[HSE06+D3] CH4N2O [Pnma]: volume = 8 Å³ per atom
[PET-OMat-S (machine-learned potential)] VFe2Sn3 [Cmmm]: shear modulus (Hill average) = 56.77 GPa, Young's modulus (Hill average) = 136.4 GPa, Poisson's ratio (Hill average) = 0.202, longitudinal speed of sound in a polycrystal = 4.456 km/s, transverse speed of sound in a polycrystal = 2.724 km/s, elastic Debye temperature = 337.0 K
[r2SCAN+SOC] PbSnS2 [P4/mmm]: energy of formation = -0.5 eV per atom
[HSE06] Al2GaP2As [I4mm], +1% biaxial strain parallel to (110): calculated band gap = 0.0 eV
[r2SCAN] Sr2PtPdPb4 [Amm2]: volume = 27 Å³ per atom
[r2SCAN-L] Hf2CoIn [P4/mmm], spin polarisation off: density of states within about 0.4 eV of the Fermi level = 1.050 states/eV per atom
[PET-OMAD-S (machine-learned potential)] Hg8Ag [I4/mmm] (remark: doubtful: it relaxed to a cell whose proportions differ from the given one's by over 8%): volume = 22 Å³ per atom
[HSE06+D3] LiCaCl3 [Cmc21], +3.38% shear strain between [001] and [010]: calculated band gap = 6.8 eV
[rVV10] C5Cl3MnO5Sn [P21/c], -1% biaxial strain parallel to (001): mean electron mass = 1.78 electron masses
[PBEsol] MgCdZn2S4 [R3m], +1.5% biaxial strain in the (0001) plane, other dimensions held: mean electron mass = 0.17 electron masses
[SOGGA] Na2NbBr4I2 [I4/mmm]: volume = 31 Å³ per atom
[PBEsol] stannite Cu2HgSnSe4 [I-42m], +1.2% biaxial strain parallel to (001): reflectance at 589 nm = 29.90 %, refractive index at 589 nm = 2.856, extinction coefficient at 589 nm = 1.195, refractive index at 193 nm = 1.860, extinction coefficient at 193 nm = 1.968
[MACE-MPA-0 (machine-learned potential)] Mg5HgO6 [C2/m] (remark: without LO-TO splitting): top optical phonon = 552 cm⁻¹
[HSE06] Ru2Al3Ga [C2]: calculated smallest direct gap = 1.715 eV
[HSE06] In3Se [I4/mmm]: volume = 27 Å³ per atom
[BLYP+D3] C28H24N2O4Se4 [P-1]: calculated band gap = 1.2 eV
[SevenNet-l3i5+D3(BJ) (machine-learned potential)] MnPtO4 [C2/m]: volume = 11 Å³ per atom
[SevenNet-l3i5 (machine-learned potential)] TlAu2Sb [P4/mmm]: shear modulus (Hill average) = 8.52 GPa, Young's modulus (Hill average) = 24.38 GPa, elastic constant C11 = 69.62 GPa, elastic constant C12 = 57.97 GPa, elastic constant C13 = 47.01 GPa, elastic constant C33 = 84.71 GPa
[r2SCAN] La3Au3AsP2H3 [R3]: volume = 18 Å³ per atom
[HSE06] MgGaB4 [P6/mmm] (remark: doubtful: it includes the strain energy of another functional's geometry): energy of formation = 0.1 eV per atom
[r2SCAN] LiTiPb2O6 [I4/m]: volume = 12 Å³ per atom
[PBEsol+DMFT] Ti4RhCo3 [P4/mmm]: calculated band gap = 0.0 eV
[MACE-MPA-0 (machine-learned potential)] IrAgCuAl5 [P3m1] (remark: without LO-TO splitting): top optical phonon = 331 cm⁻¹
[PET-MAD-S 1.6 (machine-learned potential)] Ni4CuAgIn6 [P2/m], +0.8% uniaxial strain along [100]: energy relative to the unstrained cell = 0.425 meV/atom, uniaxial stress, positive in tension = 0.927 GPa